{"formula": "β-Ge3N4", "sg": "P63/m", "case": "Fe substituting for Ge, 1 in 18", "xc": "DFT-r2SCAN", "total spin moment ms of the cell [μ_B]": 4, "largest on-site spin moment [μ_B]": 3.070}
{"formula": "monoclinic Pt9Ag5Au", "sg": "#8", "xc": "SOGGA", "near-Fermi-level density of states (DOS, window half-width ≈ 0.4 eV) [states/eV per atom]": 0.852}
{"formula": "Pt5Ge", "sg": "C2/m", "xc": "DFT-r2SCAN", "volume [Å³/atom]": 15}
{"formula": "monoclinic RbKCuAs", "sg": "#11", "case": "cesium replacing rubidium, 1/8 substitution", "xc": "r²SCAN+SOC", "theoretical widest band gap in the vicinity of the Fermi level [eV]": 1.292, "theoretical energy gap between occupied and unoccupied states [eV]": 1.292}
{"formula": "MgTiZn2", "case": "film, in (110) orientation,, thickness ≈ 9 Å", "xc": "DFT-HSE06", "work function Φ [eV]": 4.4}
{"formula": "trigonal Co3AgCu2(11-20)", "sg": "#156", "case": "5.1 Å thick layer", "xc": "DFT-HSE06", "theoretical Eg [eV]": 0.0}
{"formula": "CsKNa2Te2", "sg": "P-3m1", "case": "(11-20) surface, 10.7 Å film", "xc": "DFT-PBEsol", "theoretical Eg^dir [eV]": 1.772}
{"formula": "orthorhombic Cu2ZnSiSe4", "xc": "DD-RSH-CAM", "theoretical widest band gap in the vicinity of the Fermi level [eV]": 2.143, "theoretical energy gap between occupied and unoccupied states [eV]": 2.143, "expt.": "band gap 2.2 eV (wurtz-stannite, 300 K, indirect)"}
{"formula": "monoclinic HfTiS4", "sg": "#12", "case": "freestanding sheet, 1-layer slab", "xc": "r²SCAN+D3(BJ)", "formation energy per atom [eV atom⁻¹]": -1.6}
{"formula": "monoclinic Ni7Cu3", "sg": "#12", "xc": "PET-OMat-S (machine-learned potential)", "remark": "without LO-TO splitting", "maximum zone-center phonon frequency (no LO-TO splitting) [1/cm]": 285}
{"formula": "tetragonal Ti4FeZn(110)", "sg": "#123", "case": "10.4 Å thick layer", "xc": "DFT-PBEsol", "near-Fermi-level density of states (DOS, window half-width ≈ 0.2 eV) [states/eV per atom]": 1.054}
{"formula": "Ti6SnSb2", "case": "film, in (10-10) orientation,, thickness ≈ 12 Å, indices referred to the ordered cell, Ta substituted for the outermost Ti", "xc": "SG4", "work function Φ [eV]": 4.1}